formula & space group & system & theory & result \\
\hline
manganese iridium nickel nitride (Mn$_{6}$IrNiN$_{2}$) & No. 123 & pressure: 10 GPa & DFT (LDA) & volume 9 Å3/atom \\
titanium hafnium niobium carbide (Ti$_{2}$Hf$_{3}$Nb$_{2}$C$_{7}$) & No. 44 & pressure: 5 GPa & DFT-PBEsol & volume 11 Å3/atom \\
PtSTe & No. 160 & - & optB88-vdW & lowest optical phonon frequency at Γ (imaginary shown as negative) 84.85 cm⁻¹ \\
indium gallium aluminum selenide (In$_{2}$GaAlSe$_{6}$) & No. 8 & - & HSE06@PBE & calculated E$_{g}$ (direct) 1.212 eV \\